r²SCAN+U, with Yb²⁺ and U = 5 eV predicts that YbLa3 (#221) (U: 5, valence: 2) has a highest filled 4f level in r2SCAN+U of -1.3 eV.
r²SCAN+U, with Gd³⁺ and U = 5 eV gives ReGdH9 (#187) (U: 5, valence: 3) a highest filled 4f level in r2SCAN+U of -9.7 eV and a r2SCAN+U energy of the lowest unoccupied 4f state of 2.3 eV.
r²SCAN+U, with Yb²⁺ and U = 5 eV predicts that Yb2PbH2 (I4/mmm) (U: 5, valence: 2) has a highest filled 4f level in r2SCAN+U of -0.4 eV.
r²SCAN+U, with Yb²⁺ and U = 5 eV gives Ag4Yb (#87) (U: 5, valence: 2) a highest filled 4f level in r2SCAN+U of -1.1 eV.